Calculated properties

Mg2Zn3S2Se3 (space group R3m) by GGA-PBEsol → hole conductivity effective mass (directional harmonic mean) 0.372 m_e
monoclinic Cu2CaSnSSe3 (space group No. 8) by r2SCAN meta-GGA → E_form -0.78 eV per atom